Computed values

Task: estimate the PBE result for SnHfGe3SiN8 (Pm).
Answer: density 5.677 g/cc, average distance from each atom to its closest neighbor 1.850 Å, lattice parameter a 8.164 Å, unit-cell parameter b 3.194 Å, c 8.257 Å and conventional unit-cell parameter β 117.1 °

Task: estimate the r2SCAN result for neutral O(i) in MnO (R-3m) (32-atom supercell at +4.5% (0001) epitaxial strain).
Answer: total magnetic moment per cell 0.000 μ_B and maximum local spin moment 4.105 μ_B

Q: What does PBEsol give for the (110) surface of ZrSnS4 (Imma) (7.6 Å film)?
A: The EA is 5.08 eV.

Q: What does PBE give for AlGaNP (R3m)?
A: The V/N is 15.9 Å³/atom.

Q: What does HSEsol give for the (110) surface plane of orthorhombic tridymite (SiO2) (C222_1) (13.2 Å thick film)?
A: The theoretical E_gap is 3.13 eV.
Measurements on bulk SiO2 (amorphous, fused silica) find a band gap of 9.0 eV (298 K).

Task: estimate the PBEsol result for Pd4Se (P-42_1c).
Answer: V/N 15.4 Å³/atom

Task: estimate the PBEsol+D3(BJ) result for ordered Ga0.2Al0.8P0.6As0.4 (Cm).
Answer: theoretical largest energy gap near the Fermi level 1.334 eV and theoretical ε(lowest unoccupied) − ε(highest occupied) 1.334 eV

Task: estimate the r2SCAN result for neutral V(B) in MnB2 (P6/mmm) (supercell of 24 atoms).
Answer: density of states N(E) averaged over approximately EF ± 0.4 eV 0.249 states/eV per atom, total magnetic moment per cell 0.001 μ_B and maximum local spin moment 2.668 μ_B

Task: estimate the PBEsol result for a (110)-oriented zinc blende HgSe surface (F-43m) (15.5 Å thick film) (remark: doubtful: the gap is so narrow that the bands may be crossed or inverted).
Answer: theoretical min. direct gap 0.084 eV
Experimentally, bulk HgSe (F-43m) has a band gap of 0.0 eV (zero-gap material).

Task: estimate the r2SCAN result for PtCoRuMoSi8 (P2/m).
Answer: theoretical E_gap 0.00 eV

Task: estimate the PBEsol result for the (100) surface plane of rutile (TiO2) (11.5 Å thick film).
Answer: E_surf 0.85 J/m²
Experimentally, TiO2 (rutile, P42/mnm) has a mean surface energy of 2.2 J/m² (calorimetry).

Task: estimate the RPBE result for a (11-20)-oriented AlGa2PSb2 surface (P3m1) (4.2 Å thick film) (remark: doubtful: it includes the strain energy of another functional's geometry).
Answer: E_surf 0.27 J/m²

Q: What does PBE+D3(BJ) give for a neutral S interstitial in CuBiSCl2 (Cmcm) (30-atom cell)?
A: The maximum atomic displacement in the host lattice is 1.083 Å.

Task: estimate the PBEsol result for a neutral Co-on-Zr antisite in ZrCo2 (Fd-3m) (24-atom cell) (remark: doubtful).
Answer: total magnetic moment per cell 8.387 μ_B

Q: What does PBE give for GaScYN3 (P3m1)?
A: The lattice parameter a is 3.266 Å and the c is 7.772 Å.

Q: What does PBEsol give for AuRu7 (Pmm2) (distant dopant pair)?
A: The d_min(Au–Au) is 4.296 Å.